Simulation summary

compound	space group	functional	bulk modulus B [GPa]
PbSrSn2O6	P4/mmm	r2SCAN	169